DFT results

[DFT (PBEsol)] hydroxylated α-Al2O3(0001), with 15.3 bridging OH per nm², band of the umbrella of CH3 bonded to C (2 modes per cell) at the reacting site after the step O-H* + Hf(MeCp)2Me(OMe) → O-Hf(MeCp)2(OMe)* + CH4, 1.4 nm² cell (remark: such values missed their lab check in r2SCAN+rVV10; the product may have lower forms): harmonic wavenumber (intensity-weighted mean) = 1331 cm-1